Q: What does r²SCAN molecular dynamics give for one impact of a neutral 50 eV Ar atom on amorphous SiO2 slab bearing 1.4 free OH groups per square nanometer (incident along the normal, aimed at a point 0.1 Å from the highest Si atom, on a line that passes 1.28 Å from O at the top and 1.96 Å from H 0.1 Å above the top, slab at 0 K) (remark: not checked against measurements; the slab is thin for this impact; one trajectory, not a mean; a learned potential made the glass)?
A: The Ar kinetic energy after reflection is 3.46 eV, the kinetic energy of reflected argon normalised to its impact energy (E/E_0) is 6.9 %, the exit angle of the scattered Ar from the surface normal is 41 ° and the scattering angle of reflected Ar relative to the incident direction is 139 °.

Task: estimate the r²SCAN molecular dynamics result for one impact of a neutral 50 eV Ar atom on Si(100)-(2×1), with one F on each dimer atom (incident along the normal, aimed at a point 0.1 Å from the highest Si atom, on a line that passes 0.59 Å from F 1.5 Å above the top and 0.10 Å from Si at the top, slab at 0 K) (remark: not checked against measurements; one trajectory, not a mean).
Answer: Ar kinetic energy after reflection 1.08 eV, kinetic energy of reflected argon normalised to its impact energy (E/E_0) 2.2 %, exit angle of the scattered Ar from the surface normal 29 ° and scattering angle of reflected Ar relative to the incident direction 151 °